Calculated properties

1. ZrPd2Ga (Fm-3m): HSE06 hybrid DFT formation energy -0.9 eV per atom
2. Ni₂NbW₆Ta₃ (Immm): DFT (PBEsol) (remark: without LO-TO splitting) highest zone-center phonon 250 cm⁻¹